{"formula": "GaAs", "case": "(V_Ga–B_Ga) defect complex, charge 0, spin 3/2, about Cs symmetry, nucleus: As with 1 B at 2.16 Å and 3 Ga at 2.49 Å, 3.47 Å from the atom with the most spin", "xc": "DD-PBE0 on HSE06 geometries", "remark": "the ground state is unsure", "quadrupole coupling eQVzz/h of ⁷⁵As [MHz]": 36.1, "net spin on the atom (in its Voronoi cell) [electrons]": 0.041}